{"formula": "LiTl4F5", "sg": "#87", "xc": "SevenNet-0+D3(BJ) (machine-learned potential)", "bulk modulus [GPa]": 20}
{"formula": "Ta2HfMoP4", "sg": "#25", "xc": "MACE-MPA-0 (machine-learned potential)", "bulk modulus [GPa]": 180}
{"formula": "L12 Ni3Pd", "sg": "#221", "xc": "PBEsol", "bulk modulus [GPa]": 219}
{"formula": "TaNb2Sn3Se6", "sg": "#189", "xc": "PBEsol", "bulk modulus [GPa]": 70}
{"formula": "ZrPdCuSn", "sg": "#216", "xc": "PBEsol", "bulk modulus [GPa]": 148}
{"formula": "Mg2SiGeO6", "sg": "#12", "xc": "PET-MAD-S 1.6 (machine-learned potential)", "bulk modulus [GPa]": 201}
{"formula": "TiCoSi", "sg": "#129", "xc": "SevenNet-l3i5 (machine-learned potential)", "bulk modulus [GPa]": 151}
{"formula": "Ag2HgSiSeTe3", "sg": "Cm", "xc": "PET-OMat-S (machine-learned potential)", "bulk modulus [GPa]": 29}
{"formula": "potassium hexafluorotantalate (KTaF6)", "sg": "#225", "xc": "SevenNet-l3i5 (machine-learned potential)", "bulk modulus [GPa]": 17}
{"formula": "LaYCuGe", "sg": "#38", "xc": "PBEsol", "bulk modulus [GPa]": 65}
{"formula": "Ge3Sn2Se4Te", "sg": "R3m", "xc": "PET-OMAD-S (machine-learned potential)", "bulk modulus [GPa]": 41}
{"formula": "Zr3Mg", "sg": "#47", "xc": "HSE06", "bulk modulus [GPa]": 71}
{"formula": "BaPtZnIn", "sg": "R3m", "xc": "PET-OMAD-S (machine-learned potential)", "bulk modulus [GPa]": 51}
{"formula": "Sn2GeSi", "sg": "#187", "xc": "LDA", "bulk modulus [GPa]": 61}
{"formula": "TiCuAl6", "sg": "#65", "xc": "PET-OMAD-S (machine-learned potential)", "bulk modulus [GPa]": 89}
{"formula": "LiRhSe2", "sg": "#166", "xc": "PBEsol", "bulk modulus [GPa]": 59}
{"formula": "AuInSn", "sg": "#216", "xc": "PET-OMAD-S (machine-learned potential)", "bulk modulus [GPa]": 67}
{"formula": "Mg2ZnPb3Se3Te3", "sg": "P31m", "xc": "PET-MAD-S 1.6 (machine-learned potential)", "bulk modulus [GPa]": 33}
{"formula": "TaW2ReP4", "sg": "#5", "xc": "PBEsol", "bulk modulus [GPa]": 250}
{"formula": "CsRbH2S2", "sg": "Pm", "xc": "MACE-MPA-0 (machine-learned potential)", "remark": "doubtful: the cell is unstable against strain in DFT", "bulk modulus [GPa]": 12}
{"formula": "YLu2F3Br6", "sg": "C2/m", "xc": "rVV10", "bulk modulus [GPa]": 27}
{"formula": "ReNi5", "sg": "#189", "xc": "PET-OMat-S (machine-learned potential)", "bulk modulus [GPa]": 234}
{"formula": "Zr8Co2FeNi", "sg": "#89", "xc": "PBEsol", "bulk modulus [GPa]": 122}
{"formula": "SrCaFe4Ge4", "sg": "#65", "xc": "PET-OMat-S (machine-learned potential)", "bulk modulus [GPa]": 64}